When an In atom (neighbours O at 2.10, 2.11, 2.13 and 2.33 Å; H at 1.81 Å; nearest metal Ga at 2.91 Å; 1.81 Å from the defect) at interstitial H (charge -1; as H on metal; nearest metals In at 1.8 Å, In at 2.0 Å, Ga at 3.0 Å, Ga at 3.0 Å and In at 3.1 Å) in InGaZnO4 in the amorphous state is calculated with LAK on r²SCAN geometries (remark: such values missed their lab check, which had only other elements; a learned potential made the glass; usually not the lowest form at this charge; includes a lasting rearrangement of the glass), the ¹¹⁵In NQCC (C_Q) is -168 MHz and the asymmetry η_Q of the quadrupole coupling tensor is 0.52.